Computed values

crystal	space group	functional	result
FeSrF5	C2/c, monoclinic	r2SCAN+U	elastic tensor component C46 -12.2 GPa
AlRuZr	Cmcm, orthorhombic	DFT-r2SCAN	elastic tensor component C44 69.3 GPa; elastic tensor component C55 113 GPa; elastic tensor component C66 42.5 GPa
Ga5PdRh4	P4/mmm, tetragonal	DFT-r2SCAN	elastic tensor component C11 293 GPa; elastic tensor component C12 137 GPa; elastic tensor component C13 166 GPa; elastic tensor component C33 234 GPa; elastic tensor component C44 68.9 GPa; elastic tensor component C66 67.9 GPa
K4GeO3N2H4	P21/c, monoclinic	DFT-r2SCAN	elastic tensor component C46 0.0 GPa
RhNi3La4	Pmm2, orthorhombic	DFT-r2SCAN	elastic tensor component C44 29.5 GPa; elastic tensor component C55 13.6 GPa; elastic tensor component C66 13.9 GPa
MnRh3Ga4	P4/mmm	DFT-r2SCAN	elastic tensor component C11 260 GPa; elastic tensor component C12 98.8 GPa; elastic tensor component C13 138 GPa; elastic tensor component C33 196 GPa; elastic tensor component C44 82.2 GPa; elastic tensor component C66 77.7 GPa
BaLa3In2	Pm	DFT-r2SCAN	elastic tensor component C44 16.8 GPa; elastic tensor component C55 19.8 GPa; elastic tensor component C66 20.2 GPa; elastic tensor component C15 0.3 GPa; elastic tensor component C25 0.2 GPa; elastic tensor component C35 2.4 GPa
Ag3Sr2	Immm, orthorhombic	DFT-r2SCAN	elastic tensor component C11 65.1 GPa; elastic tensor component C12 47.3 GPa; elastic tensor component C13 22.0 GPa; elastic tensor component C22 47.7 GPa; elastic tensor component C23 30.0 GPa; elastic tensor component C33 60.6 GPa
In2GeSe4	C2/m, monoclinic	r2SCAN+rVV10	elastic tensor component C46 -5.2 GPa
Cr4OF11	P2, monoclinic	r2SCAN+U	elastic tensor component C11 138 GPa; elastic tensor component C12 61.0 GPa; elastic tensor component C13 -3.7 GPa; elastic tensor component C22 101 GPa; elastic tensor component C23 -27.1 GPa; elastic tensor component C33 202 GPa
Ga2Ni3V	P4/mmm, tetragonal	DFT-r2SCAN	elastic tensor component C11 230 GPa; elastic tensor component C12 149 GPa; elastic tensor component C13 172 GPa; elastic tensor component C33 192 GPa; elastic tensor component C44 119 GPa; elastic tensor component C66 98.1 GPa
C6H22N4O16P4Zn4	P-1, triclinic	r2SCAN+rVV10	elastic tensor component C44 24.7 GPa; elastic tensor component C55 22.3 GPa; elastic tensor component C66 23.5 GPa; elastic tensor component C14 5.9 GPa; elastic tensor component C15 6.1 GPa; elastic tensor component C16 1.6 GPa